MgGaAl [I4mm]; r2SCAN meta-GGA; enthalpy of formation: 0.01 eV/atom
Au2Cu2In [C2/m]; DFT (PBEsol); enthalpy of formation: -0.07 eV/atom